DFT results

DFT-r2SCAN gives amorphous Zr–Mo alloy (51 at.% Zr and 49 at.% Mo) (remark: a learned potential made the glass; this method failed its lab check) a total thermal conductivity (600 K) of 12.0 W/(m K). DFT-r2SCAN predicts that amorphous Zr–Pt–P alloy (50 at.% Zr, 35 at.% Pt and 15 at.% P) (remark: a learned potential made the glass; this method failed its lab check) has a total thermal conductivity (600 K) of 7.19 W/(m K). DFT-r2SCAN predicts that amorphous Ni56Si23Mo21 (remark: a learned potential made the glass; this method failed its lab check) has a total thermal conductivity (100 K) of 2.07 W/(m K), a total thermal conductivity (150 K) of 2.96 W/(m K), a total thermal conductivity (200 K) of 3.80 W/(m K), a total thermal conductivity (250 K) of 4.61 W/(m K), a total thermal conductivity (400 K) of 7.04 W/(m K) and a total thermal conductivity (500 K) of 8.67 W/(m K). DFT-r2SCAN gives amorphous W59Mo33Ta8 (remark: a learned potential made the glass; some cells are partly ordered; this method failed its lab check) a total thermal conductivity (600 K) of 12.5 W/(m K). DFT-r2SCAN gives amorphous Cu–La alloy (51 at.% Cu and 49 at.% La) (remark: a learned potential made the glass; this method failed its lab check) a total thermal conductivity (600 K) of 10.7 W/(m K). DFT-r2SCAN gives amorphous Ni–Ta alloy (51 at.% Ni and 49 at.% Ta) (remark: a learned potential made the glass; this method failed its lab check) a total thermal conductivity (100 K) of 1.97 W/(m K), a total thermal conductivity (150 K) of 2.80 W/(m K), a total thermal conductivity (200 K) of 3.60 W/(m K), a total thermal conductivity (250 K) of 4.40 W/(m K), a total thermal conductivity (400 K) of 6.78 W/(m K) and a total thermal conductivity (500 K) of 8.37 W/(m K). DFT-r2SCAN predicts that amorphous Ni–W alloy (57 at.% Ni and 43 at.% W) (remark: a learned potential made the glass; some cells are partly ordered; this method failed its lab check) has a total thermal conductivity (600 K) of 11.6 W/(m K). DFT-r2SCAN gives amorphous Ni–Ti–Zr alloy (54 at.% Ni, 27 at.% Ti and 19 at.% Zr) (remark: a learned potential made the glass; this method failed its lab check) a total thermal conductivity (100 K) of 1.85 W/(m K), a total thermal conductivity (150 K) of 2.61 W/(m K), a total thermal conductivity (200 K) of 3.32 W/(m K), a total thermal conductivity (250 K) of 4.01 W/(m K), a total thermal conductivity (400 K) of 6.06 W/(m K) and a total thermal conductivity (500 K) of 7.43 W/(m K). DFT-r2SCAN predicts that a-Zr–Mo–N (50 at.% Zr, 38 at.% Mo and 12 at.% N) (remark: a learned potential made the glass; some cells are partly ordered; this method failed its lab check) has a total thermal conductivity (600 K) of 10.1 W/(m K). DFT-r2SCAN predicts that amorphous Mo–W–Ni–Si alloy (38 at.% Mo, 18 at.% W, 13 at.% Ni and 31 at.% Si) (remark: a learned potential made the glass; this method failed its lab check) has a total thermal conductivity (100 K) of 1.76 W/(m K), a total thermal conductivity (150 K) of 2.51 W/(m K), a total thermal conductivity (200 K) of 3.22 W/(m K), a total thermal conductivity (250 K) of 3.92 W/(m K), a total thermal conductivity (400 K) of 6.02 W/(m K) and a total thermal conductivity (500 K) of 7.46 W/(m K). DFT-r2SCAN predicts that a-Ta–N (66 at.% Ta and 34 at.% N) (remark: a learned potential made the glass; some cells are partly ordered; this method failed its lab check) has a total thermal conductivity (600 K) of 6.84 W/(m K). DFT-r2SCAN predicts that a-Ta–N (71 at.% Ta and 29 at.% N) (remark: a learned potential made the glass; some cells are partly ordered; this method failed its lab check) has a total thermal conductivity (600 K) of 7.71 W/(m K). DFT-r2SCAN predicts that amorphous Zr–W–Al alloy (54 at.% Zr, 28 at.% W and 18 at.% Al) (remark: a learned potential made the glass; this method failed its lab check) has a total thermal conductivity (100 K) of 1.91 W/(m K), a total thermal conductivity (150 K) of 2.71 W/(m K), a total thermal conductivity (200 K) of 3.48 W/(m K), a total thermal conductivity (250 K) of 4.25 W/(m K), a total thermal conductivity (400 K) of 6.58 W/(m K) and a total thermal conductivity (500 K) of 8.15 W/(m K). DFT-r2SCAN predicts that amorphous W–Ta–B alloy (50 at.% W, 24 at.% Ta and 26 at.% B) (remark: a learned potential made the glass; this method failed its lab check) has a total thermal conductivity (100 K) of 1.84 W/(m K), a total thermal conductivity (150 K) of 2.61 W/(m K), a total thermal conductivity (200 K) of 3.36 W/(m K), a total thermal conductivity (250 K) of 4.09 W/(m K), a total thermal conductivity (400 K) of 6.26 W/(m K) and a total thermal conductivity (500 K) of 7.72 W/(m K). DFT-r2SCAN gives amorphous Ta–Cu–Ti alloy (79 at.% Ta, 15 at.% Cu and 6 at.% Ti) (remark: a learned potential made the glass; some cells are partly ordered; this method failed its lab check) a total thermal conductivity (600 K) of 10.5 W/(m K). DFT-r2SCAN predicts that amorphous Ta–B alloy (68 at.% Ta and 32 at.% B) (remark: a learned potential made the glass; this method failed its lab check) has a total thermal conductivity (100 K) of 1.76 W/(m K), a total thermal conductivity (150 K) of 2.48 W/(m K), a total thermal conductivity (200 K) of 3.17 W/(m K), a total thermal conductivity (250 K) of 3.85 W/(m K), a total thermal conductivity (400 K) of 5.89 W/(m K) and a total thermal conductivity (500 K) of 7.26 W/(m K). DFT-r2SCAN predicts that amorphous W–B alloy (62 at.% W and 38 at.% B) (remark: a learned potential made the glass; this method failed its lab check) has a total thermal conductivity (100 K) of 1.85 W/(m K), a total thermal conductivity (150 K) of 2.62 W/(m K), a total thermal conductivity (200 K) of 3.37 W/(m K), a total thermal conductivity (250 K) of 4.12 W/(m K), a total thermal conductivity (400 K) of 6.46 W/(m K) and a total thermal conductivity (500 K) of 8.07 W/(m K). DFT-r2SCAN gives a-W–Ta–B–N (53 at.% W, 5 at.% Ta, 37 at.% B and 5 at.% N) (remark: a learned potential made the glass; this method failed its lab check) a total thermal conductivity (100 K) of 1.82 W/(m K), a total thermal conductivity (150 K) of 2.56 W/(m K), a total thermal conductivity (200 K) of 3.27 W/(m K), a total thermal conductivity (250 K) of 3.96 W/(m K), a total thermal conductivity (400 K) of 6.05 W/(m K) and a total thermal conductivity (500 K) of 7.47 W/(m K). DFT-r2SCAN gives amorphous Ni–Ti–P alloy (63 at.% Ni, 21 at.% Ti and 16 at.% P) (remark: a learned potential made the glass; this method failed its lab check) a total thermal conductivity (600 K) of 8.69 W/(m K). DFT-r2SCAN predicts that amorphous W63Mo37 (remark: a learned potential made the glass; some cells are partly ordered; this method failed its lab check) has a total thermal conductivity (600 K) of 13.1 W/(m K). DFT-r2SCAN gives amorphous tungsten-iridium-tantalum alloy (50 at.% W, 40 at.% Ir and 10 at.% Ta) (remark: a learned potential made the glass; this method failed its lab check) a total thermal conductivity (600 K) of 9.98 W/(m K). DFT-r2SCAN predicts that a-Mo–W–B–N (37 at.% Mo, 13 at.% W, 40 at.% B and 10 at.% N) (remark: a learned potential made the glass; this method failed its lab check) has a total thermal conductivity (600 K) of 8.98 W/(m K). DFT-r2SCAN predicts that amorphous tungsten-silicon-phosphorus alloy (70 at.% W, 20 at.% Si and 10 at.% P) (remark: a learned potential made the glass; this method failed its lab check) has a total thermal conductivity (600 K) of 9.08 W/(m K). DFT-r2SCAN predicts that amorphous Ti–Zr–Al alloy (47 at.% Ti, 27 at.% Zr and 26 at.% Al) (remark: a learned potential made the glass; some cells are partly ordered; this method failed its lab check) has a total thermal conductivity (600 K) of 8.59 W/(m K). DFT-r2SCAN gives amorphous Cu–Y–Al–Si alloy (56 at.% Cu, 21 at.% Y, 8 at.% Al and 15 at.% Si) (remark: a learned potential made the glass; this method failed its lab check) a total thermal conductivity (100 K) of 1.74 W/(m K), a total thermal conductivity (150 K) of 2.46 W/(m K), a total thermal conductivity (200 K) of 3.16 W/(m K), a total thermal conductivity (250 K) of 3.86 W/(m K), a total thermal conductivity (400 K) of 5.96 W/(m K) and a total thermal conductivity (500 K) of 7.37 W/(m K). DFT-r2SCAN gives amorphous Mo–Ni alloy (65 at.% Mo and 35 at.% Ni) (remark: a learned potential made the glass; this method failed its lab check) a total thermal conductivity (600 K) of 14.0 W/(m K). DFT-r2SCAN gives amorphous W–Nb–B alloy (50 at.% W, 12 at.% Nb and 38 at.% B) (remark: a learned potential made the glass; this method failed its lab check) a total thermal conductivity (100 K) of 1.81 W/(m K), a total thermal conductivity (150 K) of 2.56 W/(m K), a total thermal conductivity (200 K) of 3.30 W/(m K), a total thermal conductivity (250 K) of 4.04 W/(m K), a total thermal conductivity (400 K) of 6.25 W/(m K) and a total thermal conductivity (500 K) of 7.74 W/(m K). DFT-r2SCAN predicts that amorphous tantalum-phosphorus alloy (75 at.% Ta and 25 at.% P) (remark: a learned potential made the glass; this method failed its lab check) has a total thermal conductivity (100 K) of 1.68 W/(m K), a total thermal conductivity (150 K) of 2.38 W/(m K), a total thermal conductivity (200 K) of 3.05 W/(m K), a total thermal conductivity (250 K) of 3.73 W/(m K), a total thermal conductivity (400 K) of 5.79 W/(m K) and a total thermal conductivity (500 K) of 7.18 W/(m K). DFT-r2SCAN gives amorphous Ni–W–B alloy (50 at.% Ni, 28 at.% W and 22 at.% B) (remark: a learned potential made the glass; this method failed its lab check) a total thermal conductivity (600 K) of 9.87 W/(m K). DFT-r2SCAN predicts that amorphous W–Nb–B alloy (57 at.% W, 12 at.% Nb and 31 at.% B) (remark: a learned potential made the glass; this method failed its lab check) has a total thermal conductivity (100 K) of 1.85 W/(m K), a total thermal conductivity (150 K) of 2.64 W/(m K), a total thermal conductivity (200 K) of 3.41 W/(m K), a total thermal conductivity (250 K) of 4.17 W/(m K), a total thermal conductivity (400 K) of 6.44 W/(m K) and a total thermal conductivity (500 K) of 7.96 W/(m K). DFT-r2SCAN predicts that amorphous Ta56Au35Ti9 (remark: a learned potential made the glass; some cells are partly ordered; this method failed its lab check) has a total thermal conductivity (100 K) of 1.76 W/(m K), a total thermal conductivity (150 K) of 2.50 W/(m K), a total thermal conductivity (200 K) of 3.23 W/(m K), a total thermal conductivity (250 K) of 3.95 W/(m K), a total thermal conductivity (400 K) of 6.14 W/(m K) and a total thermal conductivity (500 K) of 7.62 W/(m K). DFT-r2SCAN predicts that amorphous W59Cu41 (remark: a learned potential made the glass; this method failed its lab check) has a total thermal conductivity (600 K) of 10.5 W/(m K).